{"formula": "interstitial chlorine in amorphous gallium zinc oxide (Ga:Zn = 1:2)", "case": "Fermi level at the conduction band edge, relative to ½Cl₂", "xc": "r²SCAN", "remark": "a learned potential made the glass; not checked against measurements", "standard deviation over sites of the formation energy (charge -1) [eV]": 0.29}
{"formula": "interstitial Cl in amorphous In-Ga-Zn-O with an In:Ga:Zn atomic ratio of 2:1:1", "case": "Fermi level at the conduction band edge, relative to ½Cl₂", "xc": "DD-PBE0", "remark": "a learned potential made the glass; not checked against measurements", "standard deviation over sites of the formation energy (charge -1) [eV]": 0.52}